Simulation summary

Calculations on Fe$_\text{Ti}$ in tetragonal barium titanate in P4mm with r2SCAN (remark: the perfect host is probably unstable at 0 K) yield a nearest-neighbor Fe-O distance (charge state 0) of 1.85 Å, a displacement of Fe from the lattice site in charge state 0 of 0.02 Å, a nearest-neighbor Fe-O distance (charge state -2) of 2.05 Å and a displacement of Fe from the lattice site in charge state -2 of 0.09 Å.
Calculations on Fe$_\text{i}$ in m-hafnium oxide with HSE06 yield a nearest-neighbor Fe-O distance (charge state +4) of 1.77 Å, a nearest-neighbor Fe-O distance (charge state +3) of 1.81 Å, a nearest-neighbor Fe-O distance (charge state +2) of 1.94 Å, a nearest-neighbor Fe-O distance (charge state +1) of 2.00 Å, a nearest-neighbor Fe-O distance (charge state 0) of 1.97 Å and a nearest-neighbor Fe-O distance (charge state -1) of 1.94 Å.
With r2SCAN, we obtain for Fe$_\text{Hf}$ in orthorhombic HfZrO$_4$ (HZO) in Cmmm a nearest-neighbor Fe-O distance (charge state -2) of 2.10 Å, a displacement of Fe from the lattice site in charge state -2 of 0.00 Å, a nearest-neighbor Fe-O distance (charge state -3) of 2.10 Å and a displacement of Fe from the lattice site in charge state -3 of 0.00 Å.
With HSE06, we obtain for Fe on Si's site in Si2ON2 in Cmc21 a nearest-neighbor Fe-O distance (charge state +1) of 1.74 Å, a displacement of Fe from the lattice site in charge state +1 of 0.08 Å, a nearest-neighbor Fe-O distance (charge state 0) of 1.76 Å, a displacement of Fe from the lattice site in charge state 0 of 0.11 Å, a nearest-neighbor Fe-O distance (charge state -1) of 1.82 Å and a displacement of Fe from the lattice site in charge state -1 of 0.09 Å.
Calculations on Fe$_\text{i}$ in beta-gallium oxide with DD-RSH-CAM yield a nearest-neighbor Fe-O distance (charge state +5) of 1.89 Å, a nearest-neighbor Fe-O distance (charge state +4) of 1.90 Å, a nearest-neighbor Fe-O distance (charge state +3) of 1.86 Å, a nearest-neighbor Fe-O distance (charge state +2) of 1.80 Å and a nearest-neighbor Fe-O distance (charge state +1) of 1.81 Å.
With HSE06, we obtain for Fe$_\text{i}$ in cuprite cuprous oxide a nearest-neighbor Fe-O distance (charge state +1) of 1.86 Å.
With DD-RSH-CAM, we obtain for interstitial Fe in ZnInGaO4 in R3m (remark: the guest may have taken a host atom's site; this charge state isn't settled) a nearest-neighbor Fe-O distance (charge state +3) of 1.85 Å.
With r2SCAN, we obtain for Fe$_\text{Mg}$ in magnesium aluminate spinel a nearest-neighbor Fe-O distance (charge state +2) of 1.82 Å, a displacement of Fe from the lattice site in charge state +2 of 0.01 Å, a nearest-neighbor Fe-O distance (charge state +1) of 1.89 Å, a displacement of Fe from the lattice site in charge state +1 of 0.00 Å, a nearest-neighbor Fe-O distance (charge state 0) of 1.97 Å and a displacement of Fe from the lattice site in charge state 0 of 0.00 Å.
Calculations on Fe$_\text{Ti}$ in anatase titanium dioxide in I4$_1$/amd with HSE06 yield a nearest-neighbor Fe-O distance (charge state +2) of 1.79 Å, a displacement of Fe from the lattice site in charge state +2 of 0.11 Å, a nearest-neighbor Fe-O distance (charge state +1) of 1.84 Å, a displacement of Fe from the lattice site in charge state +1 of 0.00 Å, a nearest-neighbor Fe-O distance (charge state 0) of 1.83 Å and a displacement of Fe from the lattice site in charge state 0 of 0.00 Å.